We ran r2SCAN on SrNbVO6 in C2/c and found that its net magnetic moment is 0.0 μB per atom.

We ran HSEsol on cubic Fr2KInCl6 in Fm-3m and found that its net magnetic moment is 0.0 μB per atom.

When orthorhombic Ba2Sb2O5 in Pnma is calculated with r2SCAN, the net magnetic moment is 0.0 μB per atom.

We ran r2SCAN on Y2HfH7 in P-3m1 and found that its net magnetic moment is 0.0 μB per atom.

We ran r2SCAN on GeIrO4 in P-421m and found that its net magnetic moment is 0.0 μB per atom.

When Ta4Si3 in Pnma is calculated with r2SCAN, the net magnetic moment is 0.0 μB per atom.

When Ti3NbCo8Al4 in Pm-3m is calculated with PBEsol, the net magnetic moment is 0.3 μB per atom.

We ran r2SCAN on cubic K3Na2Sr3Nb4Mo4O24 in P-43m and found that its net magnetic moment is 0.0 μB per atom.

When RhBi3 in Im-3 is calculated with r2SCAN+rVV10, the net magnetic moment is 0.0 μB per atom.

We ran r2SCAN on monoclinic ZnScO in P21/c and found that its net magnetic moment is 0.0 μB per atom.

When triclinic Mo3Al4B2 in P-1 is calculated with r2SCAN, the net magnetic moment is 0.0 μB per atom.

We ran r2SCAN on orthorhombic La2BN3 in Pmmn and found that its net magnetic moment is 0.0 μB per atom.

We ran r2SCAN on NiBe2 in P4/mmm and found that its net magnetic moment is 0.0 μB per atom.

We ran r2SCAN on trigonal YScZrO5 in P31m and found that its net magnetic moment is 0.0 μB per atom.

When monoclinic SrP3 in C2/m is calculated with r2SCAN, the net magnetic moment is 0.0 μB per atom.

When monoclinic Ni3AlSn in Pm is calculated with r2SCAN, the net magnetic moment is 0.0 μB per atom.